Calculated properties

Calculations on CsB3S5 in P1, No. 1 with rSCAN (remark: doubtful: it includes the strain energy of another functional's geometry) yield a formation energy per atom of -0.77 eV per atom.

Calculations on TaNb2TiCo8 in P3m1 with r2SCAN (remark: doubtful) yield a transverse wave speed c_T in a polycrystalline solid of 2.579 km/s and a θ_D from the mean sound velocity of 369.1 K.